Simulation summary

## O-deficient site (V_O) with added Cl close to the a-SiO$_{2}$/a-InGaZnO$_{4}$ interface, z = 0.3 Å into amorphous SiO$_{2}$, with z = 0 at interface 1
HSE06 results
remark: one site in one model
net spin polarization N↑ − N↓ in charge state +1: 0.00 μB
shortest bond distance from the Cl atom, to a neighbouring Si, charge state +1: 2.115 Å
IAO charge of the Cl atom, charge state +1: -0.24 e